We ran HSE06 on r2SCAN geometries on an O atom (bonded to 1 In, 2 Ga and 1 Zn; 3.36 Å from the defect) at interstitial H (charge +1; as a hydroxyl; nearest metals Ga at 2.4 Å, Zn at 2.5 Å, Zn at 2.6 Å, In at 2.9 Å and Zn at 2.9 Å) in amorphous InGaZnO4 quenched at 270 K/ps (remark: such values missed their lab check; a learned potential made the glass; includes a lasting rearrangement of the glass) and found that its ¹⁷O quadrupole coupling C_Q (eQV_zz/h) is 1.50 MHz.